* aqueous [GeCl2(H2O)], trigonal pyramidal, singlet: B3LYP-D4/C-PCM with no outer waters bond length from Ge to Cl 2.308 Å, bond length from Ge to water 2.188 Å